Computed values

crystal, symmetry, system, method, remark, result
Sn3Ge3Si8, P1, "neutral Ge-on-Si antisite (site 2 of 8), 42-atom cell, from the pure elements", GGA-PBEsol, -, defect formation energy -0.06 eV
CdO3Zn2, Cmc21, "(1 1 0) facet, 10.1 Å film", GGA-PBEsol, -, surface energy 0.97 J/m2
UO2F2, R-3m, "N substituting for O, 1 in 14", rVV10, -, net spin moment of the cell 1 μB; largest spin moment on one atom 0.427 μB
C2FeSc2, C2/m, -, HSE06, -, calculated band gap 0.00 eV
Ba2BiTaO6, R-3, "Pb substituting for Bi, 1 in 4", revTPSS, doubtful: it includes the strain energy of another functional's geometry, substitution energy 0.92 eV
Nb3Sb, Pm-3n, "point defect V_Sb⁰, 32-atom cell, Sb-rich", PET-OMat-S (machine-learned potential), -, defect formation energy 4.39 eV
Al3Ru5Ta2, P-1, "point defect Al_Ta⁰, 30-atom cell, from the pure elements", SG4, doubtful: it includes the strain energy of another functional's geometry, defect formation energy 0.15 eV
MgSiPAs, I212121, "Te substituting for As, 1 in 10", r²SCAN, -, substitution energy 1.33 eV
GaSb2Ti5, I4/mcm, "point defect V_Ga⁰, 32-atom cell, from the pure elements", PET-OMat-S (machine-learned potential), -, defect formation energy 2.84 eV
In5Al2N3As4, R3m, -, PET-OMat-S (machine-learned potential), -, shear modulus (Hill average) 31.45 GPa; Young's modulus (Hill average) 82.18 GPa; elastic constant C11 113.9 GPa; elastic constant C12 47.21 GPa; elastic constant C13 43.31 GPa; elastic constant C33 144.7 GPa
Cl2KRb, Fm-3m, "(1 1 0) facet, 10.8 Å film", HSE06, -, calculated smallest direct gap 5.408 eV
AuLa3S6, P-1, "(1 1 0) facet, 7.1 Å film", HISS+SOC, -, ionization energy 6.23 eV